DFT results

compound & symmetry & case & method & remark & result \\
\hline
cubic VFe$_3$ & Pm$\bar{3}$m, cubic & +1% [111] uniaxial strain & r2SCAN-L & doubtful & density of states within about 0.2 eV of the Fermi level 0.969 states/eV per atom; mean Fermi velocity 2.369 10⁵ m/s; spin polarisation near the Fermi level -81.97 %; largest spin moment on one atom 2.137 μB; energy relative to the unstrained cell -0.801 meV/atom; uniaxial stress, positive in tension -1.514 GPa \\
trigonal GaB$_2$NP$_2$ & P3m1, trigonal & - & PBEsol & - & bulk modulus 167 GPa \\
hexagonal KAlGe & P$\bar{6}$m2, hexagonal & - & TASK & doubtful & hole mass (harmonic mean over directions) 0.230 m_e \\
Ba2ScFeO6 & Fm-3m & - & r2SCAN-L & not the ground state & volume 12.8 Å³/atom \\
tetragonal strontium acetylide & - & under biaxial strain of +2.4% in the (110) plane, other dimensions fixed & PBEsol0 & - & computed smallest direct gap 4.460 eV \\
cubic ordered Rb$_{1.25}$Li$_{0.75}$O & P$\bar{4}$3m, cubic & - & DD-RSH-CAM & - & computed band gap 4.17 eV \\
WTlOIBr3 & Cm & - & HSE06 & doubtful: it includes the strain energy of another functional's geometry & formation energy -0.90 eV/atom \\
cubic AuSnBi & F$\bar{4}$3m, cubic & - & r2SCAN & - & lowest optical phonon at the zone centre (negative if imaginary) 75.13 cm⁻¹ \\